ScZrSi$_2$As$_2$ (P4mm) was studied in r²SCAN, where its electronic density of states near the Fermi level (within about 0.2 eV) equals 0.500 states/eV per atom. Within DD-RSH-CAM, TiZrSnS6 (Cm) (+0.8% biaxial strain in the (001) plane) is found to have a calculated minimum vertical band gap of 1.807 eV.